Simulation summary

Formula	Symmetry	Method	Result
monoclinic Nb6 Rh2 Ta1	No. 12	r2SCAN	field gradient Vzz (Ta) 5.68 ×10²¹ V/m²; field gradient's asymmetry (Ta) 0.26; quadrupole coupling size (Ta) 435 MHz; highest NQR line (Ta) 92.6 MHz; field gradient Vzz (Rh) 6.97 ×10²¹ V/m²; field gradient's asymmetry (Rh) 0.14
GaSnBi2	P4/mmm	r2SCAN+rVV10	field gradient Vzz (Ga) -0.01 ×10²¹ V/m²; field gradient Vzz (Sn) 0.84 ×10²¹ V/m²; field gradient's asymmetry (Sn) 0.00; field gradient Vzz (Bi) -15.6 ×10²¹ V/m²; field gradient's asymmetry (Bi) 0.25; quadrupole coupling size (Bi) 159 MHz
monoclinic Cu1 O8 P2 Te1	No. 11	r2SCAN+U	field gradient Vzz (Cu) -15.4 ×10²¹ V/m²; field gradient's asymmetry (Cu) 0.36; quadrupole coupling size (Cu) 81.9 MHz; highest NQR line (Cu) 41.8 MHz; field gradient Vzz (Te) -41.5 ×10²¹ V/m²; field gradient's asymmetry (Te) 0.24
monoclinic Cu1 O7 P2 Pd1	No. 15	r2SCAN+U	field gradient Vzz (Cu) -14.2 ×10²¹ V/m²; field gradient's asymmetry (Cu) 0.09; quadrupole coupling size (Cu) 75.5 MHz; highest NQR line (Cu) 37.8 MHz; field gradient Vzz (P) 5.25 ×10²¹ V/m²; field gradient's asymmetry (P) 0.62
Y8CAs3Te3	R-3m	r2SCAN+rVV10	field gradient Vzz (C) 0.10 ×10²¹ V/m²; field gradient's asymmetry (C) 0.00; field gradient Vzz (As) -2.11 ×10²¹ V/m²; field gradient's asymmetry (As) 0.77; quadrupole coupling size (As) 15.8 MHz; highest NQR line (As) 8.67 MHz
rhombohedral Cu2 La3 Pt7	No. 166	r2SCAN	field gradient Vzz (Cu) -4.66 ×10²¹ V/m²; field gradient's asymmetry (Cu) 0.00; quadrupole coupling size (Cu) 24.8 MHz; highest NQR line (Cu) 12.4 MHz
monoclinic K1 Rb1 Ru2 S4	No. 5	r2SCAN+rVV10	field gradient Vzz (Rb) -1.76 ×10²¹ V/m²; field gradient's asymmetry (Rb) 0.53; quadrupole coupling size (Rb) 5.67 MHz; highest NQR line (Rb) 2.96 MHz; field gradient Vzz (K) -0.68 ×10²¹ V/m²; field gradient's asymmetry (K) 0.19
Sr12Au5In	Immm	r2SCAN	field gradient Vzz (In) -7.42 ×10²¹ V/m²; field gradient's asymmetry (In) 0.71; quadrupole coupling size (In) 138 MHz; highest NQR line (In) 22.1 MHz
SnH3F9	Cc	r2SCAN+rVV10	field gradient Vzz (Sn) -18.2 ×10²¹ V/m²; field gradient's asymmetry (Sn) 0.79
PbS	I4/mmm	r2SCAN+rVV10	field gradient Vzz (Pb) -27.6 ×10²¹ V/m²; field gradient's asymmetry (Pb) 0.00; field gradient Vzz (S) 0.49 ×10²¹ V/m²; field gradient's asymmetry (S) 0.00; quadrupole coupling size (S) 0.830 MHz; highest NQR line (S) 0.415 MHz
tetragonal Br1 I5 Nb1 Rb2	No. 107	r2SCAN+rVV10	field gradient Vzz (Rb) -0.51 ×10²¹ V/m²; field gradient's asymmetry (Rb) 0.45; quadrupole coupling size (Rb) 1.66 MHz; highest NQR line (Rb) 0.858 MHz; field gradient Vzz (Nb) 6.92 ×10²¹ V/m²; field gradient's asymmetry (Nb) 0.00
Fe2Pd9Cu	P4/mmm	r2SCAN	field gradient Vzz (Fe) -0.27 ×10²¹ V/m²; field gradient's asymmetry (Fe) 0.00; field gradient Vzz (Cu) 0.48 ×10²¹ V/m²; field gradient's asymmetry (Cu) 0.00; quadrupole coupling size (Cu) 2.55 MHz; highest NQR line (Cu) 1.27 MHz
rhombohedral Ca4 Cd1 Hg3	No. 166	r2SCAN	field gradient Vzz (Cd) -0.79 ×10²¹ V/m²; field gradient's asymmetry (Cd) 0.00
rhombohedral Sb3 Sn1 Zn3	No. 148	r2SCAN+rVV10	field gradient Vzz (Zn) -2.01 ×10²¹ V/m²; field gradient's asymmetry (Zn) 0.61; quadrupole coupling size (Zn) 5.93 MHz; highest NQR line (Zn) 1.67 MHz; field gradient Vzz (Sn) 1.64 ×10²¹ V/m²; field gradient's asymmetry (Sn) 0.00
tetragonal Ca1 Ge2 Rh2 Sr1	No. 99	r2SCAN	field gradient Vzz (Sr) -3.65 ×10²¹ V/m²; field gradient's asymmetry (Sr) 0.00; quadrupole coupling size (Sr) 26.9 MHz; highest NQR line (Sr) 4.49 MHz; field gradient Vzz (Ca) 0.02 ×10²¹ V/m²; field gradient Vzz (Rh) 0.80 ×10²¹ V/m²
hexagonal Ga9 In1 Zn2	No. 191	r2SCAN	field gradient Vzz (Zn) 3.73 ×10²¹ V/m²; field gradient's asymmetry (Zn) 0.00; quadrupole coupling size (Zn) 11.0 MHz; highest NQR line (Zn) 3.30 MHz; field gradient Vzz (In) 2.41 ×10²¹ V/m²; field gradient's asymmetry (In) 0.00